With HSE06 on r2SCAN geometries, we obtain for an O atom (bonded to 2 In, 1 Ga and 1 Zn at 2.02 to 2.20 Å) in amorphous InGaZnO4 generated with a cooling rate of 3 K/ps (defect-free, melt-quenched sample 3) (remark: such values missed their lab check; a learned potential made the glass) a nuclear quadrupole coupling constant C_Q of ¹⁷O of 3.39 MHz.